DFT results

Crystal, Functional, Remark, Shortest adsorbate-to-substrate C–Mo bond distance [Å], Shortest adsorbate-to-substrate H–Mo bond distance [Å], d_max(C-H) within the adsorbate [Å], d(C–C) in the adsorbate [Å]
adsorbed CH2CH on Mo(321), rev-vdW-DF2, "some starts fell apart, so it may be short-lived", 2.15, 2.02, 1.16, 1.49